RhIrO4 (P-421m) was studied in DFT (r2SCAN), where its crystallographic density D_x equals 9.47 g cm⁻³, its energy above the lowest-energy combination of other phases equals 5 meV/atom, its cohesive energy of the solid equals 4.96 eV/atom and its N(E_F) equals 0.41 per eV per atom.
Within r2SCAN+U, La2MgMnO6 (R-3) is found to have a crystallographic density D_x of 6.45 g cm⁻³.
LiF (Pm-3n) (nonmagnetic calculation) was studied in DFT-PBE, where its crystallographic density D_x equals 1.69 g cm⁻³ and its cohesive energy of the solid equals 4.31 eV/atom. When LiF (Fm-3m) is measured, the cohesive energy is 849 kJ/mol (298 K, enthalpy of atomization at 25 C). When LiF (NaCl type, Fm-3m) is measured, the density is 2.601 g/cm³.
Cu2ZrCl6 (R-3) was studied in DFT (r2SCAN), where its crystallographic density D_x equals 3.36 g cm⁻³, its energy above the lowest-energy combination of other phases equals 14 meV/atom and its cohesive energy of the solid equals 3.78 eV/atom.
CuRh2O4 (I41/amd) was studied in DFT (r2SCAN), where its crystallographic density D_x equals 7.27 g cm⁻³, its energy above the lowest-energy combination of other phases equals 19 meV/atom, its cohesive energy of the solid equals 4.59 eV/atom and its N(E_F) equals 0.33 per eV per atom.
Within DFT (r2SCAN), WReOs2B2 (P3m1) is found to have a crystallographic density D_x of 17.86 g cm⁻³, an energy above the lowest-energy combination of other phases of 84 meV/atom, a cohesive energy of the solid of 7.54 eV/atom and a N(E_F) of 0.31 per eV per atom.
Sr2MnPtO6 (Fm-3m) was studied in DFT-PBE, where its crystallographic density D_x equals 7.13 g cm⁻³, its energy above the lowest-energy combination of other phases equals 154 meV/atom, its cohesive energy of the solid equals 4.93 eV/atom and its N(E_F) equals 0.39 per eV per atom.
CsNiO2 (C2/m) was studied in r2SCAN+U, where its crystallographic density D_x equals 4.24 g cm⁻³.
Within DFT (r2SCAN), NiMnTe (P4/nmm) is found to have a crystallographic density D_x of 7.56 g cm⁻³, an energy above the lowest-energy combination of other phases of 181 meV/atom and a cohesive energy of the solid of 3.60 eV/atom.
Within DFT-PBE, CdGeO3 ilmenite is found to have a crystallographic density D_x of 6.55 g cm⁻³, an energy above the lowest-energy combination of other phases of 19 meV/atom and a cohesive energy of the solid of 4.18 eV/atom. In experiments on CdGeO3 (diopside type, C2/c), the density is 5.7 g/cm³ (direct density measurement).
Mn2Co6C (Pm-3m) was studied in DFT (r2SCAN), where its crystallographic density D_x equals 8.00 g cm⁻³, its cohesive energy of the solid equals 4.64 eV/atom and its N(E_F) equals 0.88 per eV per atom.
K7NaBaCu (P-3m1) was studied in DFT (r2SCAN), where its crystallographic density D_x equals 1.31 g cm⁻³, its energy above the lowest-energy combination of other phases equals 16 meV/atom, its cohesive energy of the solid equals 1.29 eV/atom and its N(E_F) equals 0.70 per eV per atom.
Ca2BC2N2(CN) (Imm2) was studied in DFT (r2SCAN), where its crystallographic density D_x equals 2.15 g cm⁻³ and its cohesive energy of the solid equals 5.63 eV/atom.
K3PdO2 (C2/m) was studied in DFT (r2SCAN), where its crystallographic density D_x equals 3.24 g cm⁻³ and its cohesive energy of the solid equals 3.08 eV/atom.
PbFCl-type LaOCl was studied in DFT (r2SCAN), where its crystallographic density D_x equals 5.36 g cm⁻³, its energy above the lowest-energy combination of other phases equals -206 meV/atom and its cohesive energy of the solid equals 6.20 eV/atom. When LaOCl (P4/nmm) is measured, the density is 5.41 g/cm³ (PbFCl type, X-ray density from lattice constants, X-ray diffraction).
Within DFT-PBE, La2CuNiO4 (I4/mmm) is found to have a crystallographic density D_x of 7.17 g cm⁻³, an energy above the lowest-energy combination of other phases of 236 meV/atom, a cohesive energy of the solid of 5.76 eV/atom and a N(E_F) of 0.21 per eV per atom.